First-principles data

a Si vacancy near the interface of SiO2 on 4H-SiC(1-100), 5.6 Å into the 4H-SiC from interface 2, at a site bonded to 4 C / hybrid DFT (HSE06) (remark: one site in one model; shallow levels aren't counted; the defect moves or rebonds away from this site) / thermodynamically stable charge state with E_F at the 4H-SiC valence band maximum 2 e / stable charge state for E_F at the 4H-SiC conduction band minimum -3 e
interstitial C near the interface of Al2O3 on 4H-SiC(0001), 1.7 Å into the 4H-SiC from interface 2, the C face, (000-1), of 4H-SiC against Al2O3, bonded to 2 C at charge +2, bonded to 2 C + 1 Si at charge -2 / HISS (remark: one site in one model; shallow levels aren't counted; includes a wider rearrangement of the stack; the defect moves or rebonds away from this site) / thermodynamically stable charge state with E_F at the 4H-SiC valence band maximum 2 e / stable charge state for E_F at the 4H-SiC conduction band minimum -2 e